{"compound": "Mn2Pd3Ni", "space_group": "C2/m", "method": "AM05", "net magnetization [μB per atom]": 1.52}